First-principles data

With LDA, we obtain for a SnSiSSe monolayer of the SnS structure type whose top side carries Si and Se and whose bottom side carries Sn and S (after relaxation of an initially polar structure) (remark: not checked against measurements; another form is lower than the polar one) an effective charge per metal atom averaged over the polar displacement of 5.4 e.